Simulation summary

At the r2SCAN meta-GGA level, Au2SiSb (R-3m) (lattice fixed to that of Au2GeSb) shows an electronic DOS in a window of about ±0.2 eV centered on the Fermi energy of 0.409 states/eV per atom, an avg. Fermi velocity v_F of 10.67 10⁵ m/s, an unscreened plasma energy averaged over polarisation directions of 8.410 eV, a free-carrier plasma energy in the ab plane of 8.678 eV, a c-axis Drude plasma frequency of 7.846 eV and a direction-averaged ρλ of 8.657 10⁻¹⁶ Ω m².
At the LAK level, Zr4N (Pm-3m) shows an electronic DOS in a window of about ±0.2 eV centered on the Fermi energy of 0.839 states/eV per atom.